DFT results

Si (#227), [100] tensile test under a steady hydrostatic tensile preload of 2 GPa, otherwise free to deform, stress and strain zeroed after preloading; PBEsol (remark: not checked against measurements); theoretical tensile strength, taken at the first true-stress peak: 24.8 GPa; ε_eng at peak tensile stress: 25 %
Cr-for-Zr substitution in a freestanding 1T-phase ZrS₂ monolayer; rev-vdW-DF2 (remark: depends on the cell's size; not checked against measurements); formation energy when neutral (from bcc Cr and hcp Zr): 3.91 eV
3C-SiC (#216), C vacancy (V_C), 3C polytype, charge +1, spin 1/2, about Cs symmetry, nucleus: Si with 4 C at 1.88 to 1.89 Å, 5.44 Å from the atom with the most spin, mean of 4 alike; HSE06 (remark: the isotropic part lacks core polarization); isotropic hyperfine interaction with the ²⁹Si nucleus: -9.74 MHz; anisotropic ²⁹Si hyperfine constant b (A∥ = a + 2b): -1.25 MHz
O at 28.6 atoms per nm² sandwiched by CsCl-type RuAl(110) on either side, stacking from bottom to top, close-packed rows parallel; LDA + Landauer transport (remark: the same calculation in r2SCAN missed its lab check on sharp joins of pure metals; an idealized interface; tunneling, so only an order of magnitude; its magnetic state is unsure; a lower structure may exist); RA_↑: 357 fΩ m²; RA of the spin-down channel alone: 357 fΩ m²
the reaction Ni(NO)* → Ni* + NO* on Al/Ni-terminated NiAl(110); harmonic transition-state theory on rev-vdW-DF2 (remark: this method missed its lab check on barriers; an earlier saddle may be higher); log10 k_f(200 °C) in s⁻¹: 4.0; log10 k_f(300 °C) in s⁻¹: 5.2; log10 k_f(400 °C) in s⁻¹: 6.1; log10 of the reverse reaction rate per site in s⁻¹ at unit coverages and 300 °C: 8.7
an isolated pair of neutral Cu and Tc atoms, lowest electronic state found, classical scattering by the repulsive part of the potential, by centre-of-mass energy; scalar-relativistic ωB97M-V (remark: not checked against measurements); momentum-transfer cross section at 100 eV: 3.89 Å²; momentum-transfer cross section at 300 eV: 2.46 Å²; momentum-transfer cross section at 1000 eV: 1.39 Å²; momentum-transfer cross section at 3000 eV: 0.757 Å²
a-InZnO (In:Zn = 1:1), O atom (bonded to 3 In and 1 Zn at 2.13 to 2.24 Å), non-defective cell, melt-quench realization 3; r2SCAN with semicore states (remark: such values missed their lab check; a learned potential made the glass); ¹⁷O quadrupolar coupling constant C_Q: -1.91 MHz
reduced-density amorphous InGaZnO₄ (ρ = 4.75 g cm⁻³), O atom (bonded to 3 In and 1 Zn; 3.38 Å from the defect) at an O vacancy holding one H (charge +1; as H on metal; the missing O was bonded to 1 In, 1 Ga and 1 Zn; nearest metals Zn at 1.8 Å, Ga at 2.2 Å, In at 2.2 Å, Ga at 3.2 Å and Zn at 3.7 Å); LAK on r2SCAN geometries (remark: such values missed their lab check; a learned potential made the glass); ¹⁷O quadrupolar coupling constant C_Q: 2.05 MHz
•C≡Si3 defect near the interface of SiO₂ on polar-face 4H-SiC in model 4, 1.0 Å deep in 4H-SiC, interface 2, C-face (0001̄) 4H-SiC/SiO₂; HSE06 (remark: one site in one model; this method failed its lab check); effective correlation energy U (negative for negative-U behavior), charge state 0: 1.87 eV
CCN adsorbed on Ru/Si-terminated CsCl-type RuSi(110); optB88-vdW//rev-vdW-DF2 (remark: the same calculation in rev-vdW-DF2 missed its lab check); ΔE_form with CH₄, NH₃ and H₂ gases as the energy reference: 4.42 eV
alpha-Al₂O₃ (#167), H interstitial defect adjacent to O-site C (Hᵢ–C_O), charge +3, atom: O with 1 C at 1.47 Å and 3 Al at 1.85 to 2.23 Å, 1.5 Å from the defect; r2SCAN ΔSCF (remark: such values missed their lab check); O 1s core-level binding energy shift from the defect-free crystal: 3.15 eV; initial-state O 1s binding-energy shift with respect to the pristine crystal: 3.44 eV; core-hole screening component of the oxygen 1s XPS chemical shift vs. the defect-free crystal: -0.29 eV
single In atom on freestanding 1H-MoTe₂ monolayer with an Te divacancy formed by removing the top and bottom Te atoms of one column, adatom at its binding site; r2SCAN+rVV10 (remark: this method missed its lab check); perpendicular distance from the mid-plane of the sheet: 2.88 angstrom
amorphous indium gallium zinc oxide with an atomic ratio of In:Ga:Zn = 1:1:2, O atom (bonded to 3 In and 1 Zn; 3.21 Å from the defect) at an O vacancy holding two H (charge 0; as two H on metals; the missing O was bonded to 3 In and 1 Zn; nearest metals In at 2.1 Å, Zn at 2.3 Å, In at 2.5 Å, In at 2.6 Å and Zn at 3.4 Å); r2SCAN (remark: not checked against measurements; a learned potential made the glass; includes a lasting rearrangement of the glass; with the core hole its sign may differ); initial-state contribution to the O 1s binding energy shift from the average over O atoms in the defect-free film: 0.71 eV; initial-state oxygen 1s core-electron binding energy minus that of the same atom without the defect: 0.38 eV
aqueous [TaF4(OH)(H2O)], octahedral, singlet; B3LYP-D4/C-PCM with no outer waters; bond distance d(O–H) for the H with the most positive atomic charge: 0.973 angstrom; zero-point energy (ZPE): 117.1 kJ mol⁻¹; CN_Ta: 6
Si-Br cleavage in SiH₂(SiH₃)-Br by F⁻ (halogen-etched Si cluster model, aqueous), 3 added explicit waters, c(etchant) = 1 mol/L, along the associative path; r2SCAN-D4/SMD//B3LYP-D4 (remark: this method missed its lab check; no saddle was found, so a constrained structure stands in for it); Gibbs free energy of the first transition state (Si-F bond formation) relative to the separated reactants at 25 °C: 29.7 kJ mol⁻¹; G_rel(TS2) at 25 °C (Si–Br bond rupture, isolated reactants = 0): -5.9 kJ mol⁻¹
N2 O1 Si2 (#36), Cl interstitial defect (Clᵢ); r2SCAN; nearest-neighbor Cl-N distance (charge state +1): 1.78 angstrom; nearest-neighbor Cl-O distance (charge state 0): 2.29 angstrom; nearest-neighbor Cl-O distance (charge state -1): 2.65 angstrom